At the r²SCAN+rVV10 level, the reaction Si3H8(g) → SiH(SiH3)2* + H* (dissociative adsorption) at the two atoms of one dimer (bare Si and bare Si) on clean Si(001)-2x1 (2.36 nm² cell) (remark: not checked against measurements) shows an adsorption energy before reaction, E(adsorbed) − E(separated) of -0.78 eV and a reaction energy from separated reactants to product of -2.73 eV. At the r²SCAN+rVV10 with spin–orbit coupling level, Mn substitutional at the W site of freestanding single-layer 2H-WSe2 (remark: such values missed their lab check) shows a (-1/-2) double acceptor level above the valence band of 1.92 eV, a (-1/-2) double acceptor level below the conduction band of -0.51 eV and a defect level ε(-1/-2) with respect to the vacuum level of -3.17 eV. At the LAK on r²SCAN geometries level, a Zn atom (with a share of the trapped electrons; neighbours O at 2.01, 2.02 and 2.04 Å; nearest metal In at 2.65 Å; 1.52 Å from the defect) at an O vacancy (charge 0; the missing O was bonded to 2 In, 1 Ga and 1 Zn; nearest metals Zn at 1.5 Å, In at 1.9 Å, Ga at 2.1 Å, In at 3.0 Å and Ga at 3.6 Å) in a-InGaZnO4 (cooling rate 3 K/ps) (remark: such values missed their lab check; a learned potential made the glass; includes a lasting rearrangement of the glass) shows a ⁶⁷Zn quadrupolar coupling constant C_Q of 21.6 MHz and an asymmetry ηQ of the quadrupole coupling tensor of 0.27. According to RPBE//rev-vdW-DF2, N(CH3)2 loss from WO(N(CH3)2)* to give WO* + N(CH3)2* on tungsten (110) has a barrier height from the adsorbed reactant to the transition state of 1.24 eV. At the ωB97M-V//ωB97X-D3(BJ) level, gaseous Zn(OMe)⁺ (cation of: methoxozinc) (remark: the ion is at best metastable) shows a lowest-energy spin multiplicity of 1. According to r²SCAN, nickel monoaluminide (Pm-3m) (in shear on (110) along [001], other stresses relaxed) (remark: past the first instability in r2SCAN) has an energy increase ΔE relative to the unsheared crystal at 21% shear strain of 178.8 meV atom⁻¹, an energy increase ΔE relative to the unsheared crystal at 24.5% shear strain of 226.8 meV atom⁻¹, an energy increase ΔE relative to the unsheared crystal at 28% shear strain of 274.6 meV atom⁻¹ and an energy increase ΔE relative to the unsheared crystal at 31.5% shear strain of 321.9 meV atom⁻¹. According to r²SCAN+rVV10, single Y atom on free-standing graphene with a C monovacancy (at the transition state for passing through) (remark: the spin state depends on the k-mesh) has a Hirshfeld atomic spin moment, Y of 0.06 μB and a total spin moment M_tot of 1 μB. According to HSE06 ΔSCF, a Si atom (bonded to 1 H at 1.50 Å and 4 O at 1.68 to 1.76 Å; bonded to the added H; 3.2 Å into the amorphous SiO2 from the interface) at interstitial H (charge -1; 4.5 Å into the amorphous SiO2 from the interface) in a stack of SiO2 on Si(001) (model 3) (remark: atoms' shifts narrowly missed their lab check; one small model of the interface; the frozen core made Si's shifts 12% too large in test molecules) has a Si 2p chemical shift relative to the same atom in the absence of the defect of -2.15 eV. At the r²SCAN+rVV10 level, the reaction Si-F + NH3 → Si-NH2 + HF of one molecule with one Si-F bond in fluorosilicate glass (SiOF) with 7% F (modelled as Si36F8O68) (at one 1.58 Å bond picked for a low transition state, with the attacked Si bonded to F at 1.58, O at 1.60, O at 1.61 and O at 1.62 Å, and the leaving F to Si at 1.58 Å, the 1st of 2 such) (remark: the glass is a bond-switching model) shows a ΔZPE of the pre-reaction complex (vs. free molecule + bare glass) of 0.16 eV and a change in zero-point energy on reaction, from the free gas and the empty glass to the reacted glass and the free by-product of -0.04 eV. At the RPBE on r²SCAN+rVV10 geometries level, one W atom on an ideal, vacancy-free InSe ML membrane (freestanding) (remark: not checked against measurements) shows a through-sheet diffusion barrier from the deepest site of 2.43 eV. At the optB88-vdW//r²SCAN+rVV10 level, 1,2,4-triazole adsorbed on amorphous Al2O3 with 7.2 OH per nm² (1.11 nm² cell) (remark: not checked against measurements; includes a surface proton's move; one patch of a glass that a learned potential made; the slab has a lower form) shows a molecular adsorption energy, E(surface + molecule) − E(surface) − E(molecule) of -1.56 eV. According to B2GP-PLYP-D3(BJ)//ωB97X-D3(BJ), the gas-phase dissociative electron attachment e⁻ + GeF4(NHMe2) → GeF4⁻ + HNMe2 (remark: not checked against measurements) has a thermodynamic threshold energy at 0 K of -0.38 eV. At the r²SCAN on r²SCAN+rVV10 geometries level, Fe in place of Ti paired with a vacancy of O at the 180° domain wall on (100) in tetragonal PbTiO3 (with a and b clamped to SrTiO3, charge +1, defect at (0.5, 0.5, 0.5) and (0.5, 0.5, 0) of the non-polar parent's cell, one defect per 65 Å² of wall) (remark: not checked against measurements; the defect partly reverses its neighbours; uncorrected for its images' field, which can attract the wall) shows a defect–domain-wall binding energy (positive = attractive) of 0.180 eV and a magnitude of the energy change of the defect from one domain to the other of 0.114 eV. According to LAK on r²SCAN geometries, an In atom (neighbours O at 2.05, 2.06 and 2.11 Å; nearest metal Zn at 3.16 Å; 1.77 Å from the defect) with the most spin in its sphere at an O vacancy (charge +1; the missing O was bonded to 2 In and 2 Zn; nearest metals In at 1.8 Å, In at 2.3 Å, Zn at 2.5 Å, Zn at 2.9 Å and Zn at 2.9 Å) in a-In-Zn-O (cation ratio In:Zn = 1:3) (remark: a learned potential made the glass; it may ionize in a larger cell; this form is never the stable one in HSE06) has an atomic s spin population ρs in the PAW sphere of 0.092 electrons, a spin-up minus spin-down p occupancy of the atom's PAW sphere of 0.072 electrons and a d spin density integrated over the atom's PAW sphere of 0.009 electrons. At the optB88-vdW//rev-vdW-DF2 level, Ni(tmeda)Cl2 adsorbed on Ni/Si-terminated NiSi(010) (axes b < a < c) (tmeda: tetramethylethylenediamine) (remark: the same calculation in rev-vdW-DF2 missed its lab check on binding energies; some starts fell apart, so it may be short-lived) shows a ΔG_ads (harmonic approximation, 200 °C, 10 Pa) of -1.66 eV, a ΔG_ads (harmonic approximation, 300 °C, 10 Pa) of -1.38 eV and a ΔG_ads (harmonic approximation, 400 °C, 10 Pa) of -1.11 eV. At the ωB97M-V//ωB97X-D3(BJ) level, the gas-phase dissociation SnHEt2⁻ → SnHEt + C2H5⁻ (remark: not checked against measurements) shows an energy of dissociation at 0 K of 3.44 eV.